Calculated properties

C13H20O6S (P-1) was studied in r2SCAN+rVV10, where its average electron effective mass equals 27.00 m₀.
Li3Sr2PaSe6 (C2/m) was studied in r2SCAN+rVV10, where its average electron effective mass equals 49.00 m₀.
Within DFT (r2SCAN), CaAl2Sb2O7 (R32) is found to have an average electron effective mass of 0.88 m₀.
Within r2SCAN+U, V2OF5 (P1) is found to have an average electron effective mass of 18.00 m₀.
Rb2CaThS4 (P2/m) was studied in r2SCAN+rVV10, where its average electron effective mass equals 0.79 m₀.
Within r2SCAN+U, ZnInMoO4 (Imma) is found to have an average electron effective mass of 0.32 m₀.
Nd2CoPtO6 (P21/c) was studied in r2SCAN+U, where its average electron effective mass equals 2.80 m₀.
MnOsSb2O6 (P21/c) was studied in r2SCAN+U, where its average electron effective mass equals 2.30 m₀.
Within DFT (r2SCAN), ZnSO4 (I-4) is found to have an average electron effective mass of 0.58 m₀.
Within DFT (r2SCAN), Li5RhO4 (P2/m) is found to have an average electron effective mass of 4.20 m₀.
C6H5O3PSn (Cc) was studied in r2SCAN+rVV10, where its average electron effective mass equals 2.50 m₀.
Within r2SCAN+rVV10, C16H22O14P4Pr2 (P-1) is found to have an average electron effective mass of 1.80 m₀.
Na2Cu2TeO6 (C2/m) was studied in DFT (r2SCAN), where its average electron effective mass equals 23.00 m₀.
Pd(SeO3)2 (P21/c) was studied in DFT (r2SCAN), where its average electron effective mass equals 1.60 m₀.
Within r2SCAN+rVV10, C4H4BrCsN2O3 (P21/c) is found to have an average electron effective mass of 11.00 m₀.
Within DFT (r2SCAN), Cs2CuF4 (Cmce) is found to have an average electron effective mass of 16.00 m₀.
Within r2SCAN+rVV10, MgP4O6Cl10 (P-1) is found to have an average electron effective mass of 15.00 m₀.
Within r2SCAN+rVV10, Hg2SnBr6 (P-1) is found to have an average electron effective mass of 1.10 m₀.
Rb2PbZr3O8 (R3m) was studied in DFT (r2SCAN), where its average electron effective mass equals 2.60 m₀.
Within r2SCAN+rVV10, C18H20MnN4O6S2 (P-1) is found to have an average electron effective mass of 5.00 m₀.
Within r2SCAN+rVV10, ordered Cs0.5Rb0.5Li2As (Pmm2) is found to have an average electron effective mass of 0.28 m₀.
Tl3Er2ScTe6 (C2/m) was studied in r2SCAN+rVV10, where its average electron effective mass equals 0.72 m₀.
Within DFT (r2SCAN), CsRh5Se8 (C2/m) is found to have an average electron effective mass of 1.00 m₀.
Within r2SCAN+rVV10, K2CaHgCl6 (R3) is found to have an average electron effective mass of 0.80 m₀.
Within r2SCAN+rVV10, C13H18N4O2 (P-1) is found to have an average electron effective mass of 9.50 m₀.
Within DFT (r2SCAN), SrGaSbO (P63mc) is found to have an average electron effective mass of 0.28 m₀.
Within r2SCAN+rVV10, Na2Li2SrBi2 (R-3m) is found to have an average electron effective mass of 0.10 m₀.
LiSr2CoN2 (P42/mnm) was studied in DFT (r2SCAN), where its average electron effective mass equals 0.75 m₀.
CsNaPbO3 (Cmcm) was studied in DFT (r2SCAN), where its average electron effective mass equals 0.42 m₀.
Within DFT (r2SCAN), CaY2H8 (Immm) is found to have an average electron effective mass of 0.81 m₀.
PrV2O6(IO3) (Pbcm) was studied in DFT (r2SCAN), where its average electron effective mass equals 5.10 m₀.
LiBiSeS (R3m) was studied in DFT (r2SCAN), where its average electron effective mass equals 0.27 m₀.